Calculated properties

With GGA-PBEsol, we obtain for tetragonal ordered Ta0.5Nb2.5Fe in I4/mmm a transverse speed of sound in a polycrystal of 2.471 km/s and an elastic Debye temperature of 330.4 K.

With Stillinger-Weber (force field), we obtain for monoclinic Cd4Hg2Se2TeS3 in C2 a transverse speed of sound in a polycrystal of 2.116 km/s and an elastic Debye temperature of 233.3 K.